| Compound | Symmetry | Case | Theory | Remark | Result |
|---|---|---|---|---|---|
| Ba2CuO3 | #71 | point defect Br_O (next to 2 Cu), 1 out of 15 | DFT (LDA) | - | near-Fermi-level density of states (DOS, window half-width ≈ 0.4 eV) 0.116 states/eV per atom |
| KSrRhH6 | #216 | point defect V_H^0, calculated in a cell of 36 atoms | MS2 | - | total magnetic moment per cell 1 Bohr magnetons; maximum spin magnetic moment on a single atom 0.354 Bohr magnetons |
| nickel monosilicide (NiSi) | #59 | point defect Mo_Ni, 1 out of 16 | OFR2 | - | near-Fermi-level density of states (DOS, window half-width ≈ 0.4 eV) 0.258 states/eV per atom |
| Pt4Cu5 | #139 | (100) surface, 15.8-Å-thick slab | HISS | doubtful: it includes the strain energy of another functional's geometry | surface energy σ 1.83 J/m2 |
| Pt2PdTeSe5 | #8 | - | HSE06+D3(BJ) | - | near-Fermi-level density of states (DOS, window half-width ≈ 0.4 eV) 0.208 states/eV per atom; alloy formation enthalpy from the P-31m parent compounds Pt2PdTe6 and Pt2PdSe6 9.185 meV per atom |
| AlB7N4P4 | #8 | - | HSE06+D3(BJ) | - | calculated energy gap 0.00 eV |
| MgHg2SSe2 | #36 | (010) surface, 10.9-Å-thick slab | HSE12 | - | calculated energy gap 2.09 eV |
| CaPbSn2O6 | #38 | point defect Pb_Sn^0, calculated in a cell of 30 atoms | mBEEF | - | calculated widest band gap in the vicinity of the Fermi level 1.824 eV; calculated energy separation between the highest filled and lowest empty states 1.824 eV |
| KLi2SbSe4 | #121 | point defect Br_Se, 1 out of 16 | DFT-r2SCAN | - | cell parameter a 7.066 Å; lattice parameter c 8.935 Å; average nearest-neighbor distance at the 3-coordinate dopant site 2.770 Å; volumetric strain based on volume per atom 1.414 % |
| Ga2Al4N5As | #8 | point defect Al_Ga^0 (next to 4 N), calculated in a cell of 24 atoms | DFT-r2SCAN | - | average outward breathing displacement of the defect's nearest neighbours -0.047 Å; largest host-atom relaxation distance 0.054 Å |
| AuBiTe | #198 | - | PET-OMat-S (machine-learned potential) | - | G_VRH 7.86 GPa; VRH-averaged elastic modulus E 22.48 GPa; c11 62.67 GPa; c12 49.03 GPa; c44 8.64 GPa; Poisson's ratio (Voigt–Reuss–Hill average) 0.430 |
| La2AlSi | #38 | - | DFT-PBEsol | - | atomic volume 26.3 Å3/atom |
| Nb2CuZn3 | #194 | (10-10) surface, 13.0-Å-thick slab | vdW-DF-cx | doubtful: it includes the strain energy of another functional's geometry | surface energy σ 2.39 J/m2 |
| BaMgCu2 | #166 | - | r2SCAN+SOC | - | atomic volume 24.8 Å3/atom |
| TiCu8 | #139 | - | DFT (LDA) | doubtful: it includes the strain energy of another functional's geometry | E_form 0.03 eV/atom |
| W3MoCrN5 | #156 | point defect Zr_W (site 2 of 3), 1 out of 12 | DFT-r2SCAN | - | near-Fermi-level density of states (DOS, window half-width ≈ 0.4 eV) 0.614 states/eV per atom |
| Ga2AlNP2 | #119 | - | HISS | - | calculated widest band gap in the vicinity of the Fermi level 1.930 eV; calculated energy separation between the highest filled and lowest empty states 1.930 eV |
| BaPb2C2O6F2 | R-3m | sheet, 2 layers | r2SCAN+rVV10 | - | mean distance to the closest neighbouring atom 1.683 Å; out-of-plane distance between the outermost atoms 13.28 Å; mean layer spacing 7.770 Å |
| WNi3Zn2 | P4/mmm | (101) surface, 5.1 Å film | DFT-r2SCAN | - | mean distance to the closest neighbouring atom 2.447 Å; slab thickness between the outermost nuclei 4.416 Å; closest atom–atom distance 2.402 Å |
| Zr2Ti2VC5 | #166 | point defect v_Ti^0, supercell size: 40 atoms, reference: pure elements | DFT-r2SCAN | - | energy of formation 8.54 eV |
| Sc2Pd2Ge3 | P21/m | - | DFT (LDA) | - | near-Fermi-level density of states (DOS, window half-width ≈ 0.4 eV) 0.470 states/eV per atom |
| MgScZn3 | #11 | point defect V_Zn^0 (9-fold site), calculated in a cell of 40 atoms | DFT-PBEsol | - | near-Fermi-level density of states (DOS, window half-width ≈ 0.4 eV) 0.538 states/eV per atom |
| FePt3Ni4 | Immm | (010) surface, 7.5 Å film | r2SCAN+rVV10 | - | work function φ 5.14 eV |
| ZrPtPd2 | #63 | - | DFT-HSE06 | - | calculated energy gap 0.00 eV |